| Crystal | Case | Theory | Result |
|---|---|---|---|
| the second intermediate in the aqueous cleavage of the Si-Si bond of Si(SiH3)(OH)2-SiH3 (a cluster model of silicon) by F⁻ | no further explicit waters, etchant at 1 mol/L, associative path; at this point: with the bond broken and a new group on the center | ωB97M-V/SMD//B3LYP-D4 | intrinsic atomic orbital charge on the central Si 1.59 e; intrinsic atomic orbital charge on the leaving Si -0.26 e; Si-F Wiberg bond order (new bond) 0.59 |
| third transition state in the aqueous cleavage of the Si-Si bond of SiHF2-SiH3 (a cluster model of silicon) by F⁻ with NH4⁺ | 3 further explicit waters, etchant at 1 mol/L, its parts already together, associative path; at this point: 2 H transfers | ωB97M-V/SMD//B3LYP-D4 | intrinsic atomic orbital charge on the central Si 1.78 e; intrinsic atomic orbital charge on the leaving Si -0.18 e |